{"compound": "β-Si3N4", "system": "Ce on the Si site", "method": "r²SCAN", "cerium displacement from the lattice site in the -1 charge state [Å]": 2.18}